Compound	Space group	Case	Method	Calculated electronic band gap [eV]
Ba1 Co2 Ge1	P6_3/mmc	1.5 GPa	r²SCAN	0.00
As3 Na1 Zn4	R-3m	uniaxial strain ε = +1.6% along [11-20]	WC	0.00